Simulation summary

compound & case & functional & remark & vacancy formation energy of Al [eV] & Al self-interstitial formation energy [eV] \\
\hline
self-diffusion along the Σ9 (114)[1$\bar{1}$0] symmetric tilt GB in fcc Al & - & RPBE & the same calculation in r2SCAN missed its lab check & 0.51 & 0.47 \\
Al self-diffusion along the coincidence interface of Al(111) with Al2-terminated α-Al2O3(0001) & matched at 3:1 surface cells, rotated by 30°, Al2O3 strained by 2.8% and 2.8% & PBEsol & the same calculation in r2SCAN missed its lab check; an idealized interface; the interface's composition is only metastable; a lower structure of the clean boundary exists & 0.80 & 1.90 \\